Computed values

[r²SCAN+rVV10 with HSE06 band edges] ordered Mg₀.₂₅Hg₀.₂₅Cd₀.₅Se in I-42m, point defect Al_{Mg}, in the growth that favours it most: formation energy with Fermi level in mid gap = -0.35 eV
[r²SCAN+rVV10] MoSe₁.₇₆₇Te₀.₂₃₃ in P6₃/mmc, random-alloy phase: formation energy = -0.7 eV/atom
[DFT (r2SCAN)] cattierite (cobalt disulfide), (1 0 0) slab, outermost layer S, subsurface Co: moment within spheres of topmost atoms (Co) = 1.05 μB
[r²SCAN+U] double perovskite Ca₂CoWO₆ (0 0 1) surface, outermost layer half a layer of Ca₂O₂, subsurface 2 O: outer atoms move out from slab middle (O) = 0.03 Å, outer atoms move out from slab middle (Ca) = -0.33 Å